First-principles data

We ran DFT-r2SCAN on a Zn atom (bonded to 4 O; 3.68 Å from the defect) at an O vacancy (charge 0; the missing O was bonded to 1 In, 1 Ga and 1 Zn; nearest metals Ga at 1.6 Å, In at 2.4 Å, Zn at 2.5 Å, Zn at 2.8 Å and In at 3.0 Å) in amorphous InGaZnO4 generated with a cooling rate of 270 K/ps (remark: such values missed their lab check; a learned potential made the glass; it may ionize in a larger cell) and found that its ⁶⁷Zn NMR quadrupolar coupling parameter C_Q is 18.8 MHz and its electric-field-gradient (EFG) asymmetry η is 0.79.